Computed values

LaCeGe4 in I-4m2
functional: r2SCAN meta-GGA
net moment: 0.0 μB per atom

trigonal NiCd2Tl3F9 in P-3m1
functional: r²SCAN+U
net moment: 0.0 μB per atom

LaY5In3 in P63/mcm
functional: r2SCAN meta-GGA
net moment: 0.3 μB per atom

Mn3CoRh12 in P4/mmm
functional: r2SCAN meta-GGA
net moment: 0.0 μB per atom

tetragonal Pt3Mo in I4/mmm
functional: r2SCAN meta-GGA
net moment: 0.1 μB per atom

rhombohedral InCe3Tl4Se8 in R-3m
functional: r²SCAN+rVV10
net moment: 0.0 μB per atom

rhombohedral ZnCo8Nb3 in R3m
functional: r2SCAN meta-GGA
net moment: 1.0 μB per atom

triclinic CuNaCl3 in P-1
functional: r²SCAN+rVV10
net moment: 0.0 μB per atom

hexagonal SnGaNi6 in P-6m2
functional: r2SCAN meta-GGA
net moment: 0.0 μB per atom

tetragonal Sn3La5O in I4/mcm
functional: r2SCAN meta-GGA
net moment: 0.1 μB per atom

NiMnNp2S5 in Cmc21
functional: r2SCAN meta-GGA
net moment: 1.2 μB per atom

hexagonal VMn3S8 in P6_3mc
functional: r2SCAN meta-GGA
net moment: 0.8 μB per atom

orthorhombic CaNiCrO9P2 in Pnma
functional: r²SCAN+U
net moment: 0.0 μB per atom

Zr2Fe12As7 in Pm
functional: r2SCAN meta-GGA
net moment: 0.5 μB per atom

tetragonal Pd12RhMn3 in P4/mmm
functional: r2SCAN meta-GGA
net moment: 1.1 μB per atom

Ba2AgUS5 in Cmc21
functional: r²SCAN+rVV10
net moment: 0.0 μB per atom

Hf2Fe2Ir2GaAl in P-4m2
functional: r2SCAN meta-GGA
net moment: 0.0 μB per atom

AmSe2Br2 in C2/m
functional: r²SCAN+rVV10
net moment: 1.3 μB per atom

AgPd3F9 in C2/c
functional: r2SCAN meta-GGA
net moment: 0.0 μB per atom

tetragonal PtMn7N2 in P4/mmm
functional: r2SCAN meta-GGA
net moment: 0.0 μB per atom

monoclinic Cr2ScK3Se6 in C2/m
functional: r2SCAN meta-GGA
net moment: 0.5 μB per atom

orthorhombic ZnAuY3 in Cmcm
functional: r2SCAN meta-GGA
net moment: 0.0 μB per atom

monoclinic Zn2MnP2O8 in P2_1/c
functional: r²SCAN+U
net moment: 0.0 μB per atom

tetragonal LaCa14Sr in P4/mmm
functional: r2SCAN meta-GGA
net moment: 0.0 μB per atom